{"formula": "GaAlP2", "sg": "Pmn21", "case": "(100) surface, 7.7 Å film", "xc": "PBE", "ionisation energy [eV]": 5.64}
{"formula": "(10-10)-oriented 4H-silicon carbide surface", "case": "hydrogen-terminated film, 10.7 Å thick", "xc": "PBE", "surface formation energy with respect to the bulk and H₂ molecules [J/m²]": -0.079}
{"formula": "TaTi₂Se₆", "case": "atomically thin sheet", "xc": "PBEsol", "density of states within about 0.4 eV of the Fermi energy [states/eV per atom]": 0.441}
{"formula": "monoclinic IrTeSe", "sg": "Cm, #8", "xc": "r2SCAN+rVV10", "remark": "doubtful: it includes the strain energy of another functional's geometry", "mixing enthalpy with respect to C2/m IrTe₂ and C2/m IrSe₂ [meV/atom]": 20.14}
{"formula": "(11-20)-oriented trigonal AgInSn surface", "sg": "P3m1, #156", "case": "slab thickness = 5.2 Å", "xc": "r2SCAN", "γ_surf [J/m²]": 0.45}
{"formula": "CsRbSnBr4Cl2", "sg": "I-4m2", "xc": "rev-vdW-DF2", "remark": "doubtful: it includes the strain energy of another functional's geometry", "mixing enthalpy with respect to F-43m CsRbSnBr₆ and F-43m CsRbSnCl₆ [meV/atom]": 4.475}
{"formula": "cubic ordered Cd₀.₇₅Zn₀.₂₅Te", "sg": "P-43m, #215", "case": "As at the Te position (AsTe), site fraction 1/16", "xc": "PW91", "remark": "doubtful: it includes the strain energy of another functional's geometry", "substitution energy [eV]": 1.21}
{"formula": "2H-CuGaO2", "sg": "P63/mmc", "case": "(10-10) surface, 7.6 Å film", "xc": "B3LYP+D4", "calculated E_gap [eV]": 2.48, "experiment": "bulk CuGaO2 (delafossite): optical gap = 3.6 eV (direct absorption edge)"}
{"formula": "Ge3SiO8", "sg": "R-3", "case": "Sb substituting for Ge, 1 in 6", "xc": "PBEsol", "remark": "doubtful: the moment doesn't fit the electron count, so bands are partly filled on this k-mesh", "total magnetization of the cell [μ_B]": 0.530, "maximum site-projected spin moment [μ_B]": 0.166}
{"formula": "orthorhombic Se (selenium)", "sg": "Pbam, #55", "case": "Cl at a substitutional site (ClSe), site fraction 1/32", "xc": "RPBE", "remark": "doubtful: it includes the strain energy of another functional's geometry", "substitution energy [eV]": -0.13}
{"formula": "(11-20)-oriented rhombohedral ordered In₀.₅Ga₀.₅P₀.₅As₀.₅ surface", "sg": "R3m, #160", "case": "slab thickness = 6.2 Å", "xc": "PBE", "CBM depth below vacuum [eV]": 4.57}
{"formula": "rhombohedral ordered Sn₀.₅Si₀.₄Ge₀.₁", "sg": "R3m, #160", "xc": "PBEsol", "calculated E_gap [eV]": 0.00}
{"formula": "(110)-oriented tetragonal Au₂CuSn surface", "sg": "P4mm, #99", "case": "slab thickness = 7.5 Å", "xc": "PBEsol", "γ_surf [J/m²]": 0.66}
{"formula": "In4BAs2Sb3", "sg": "Cm", "case": "neutral In-on-As antisite (site 2 of 2), 30-atom cell", "xc": "PBE", "density of states within about 0.4 eV of the Fermi energy [states/eV per atom]": 0.240}
{"formula": "(11-20)-oriented CuPt-ordered In₀.₅Al₀.₅P surface", "case": "slab thickness = 8.0 Å", "xc": "PW91", "ionisation energy [eV]": 5.48}
{"formula": "Ba2PCl", "sg": "R-3m", "case": "(11-20) surface, 6.8 Å film", "xc": "HSE06@PBE", "calculated smallest valence-to-conduction band gap at the same k-point [eV]": 1.291}